When substitutional Se on the S site (3-fold site) in Cr$_6$LaS$_8$ (R-3) (1 in 16) is calculated with PET-MAD-S 1.6 (machine-learned potential), the substitution energy E$_{sub}$ is 0.91 eV.

We ran HSE on substitutional Ta on the Hf site in CrHf$_2$B$_6$ (P-31m) (1 in 6) and found that its substitution energy E$_{sub}$ is 0.35 eV.